Computed values

| Formula | Space group | Functional | Specific surface energy [J/m^2] |
|---|---|---|---|
| BaCuN(11-3) | C2/c | r²SCAN | 0.87 |
| La4IrO7(111) | C2/m | r²SCAN | 0.88 |
| KCl5(10-1) | Cm | r²SCAN+rVV10 | 0.16 |
| ε-Fe2N-type tungsten hemicarbide(10-10) | - | r²SCAN | 3.16 |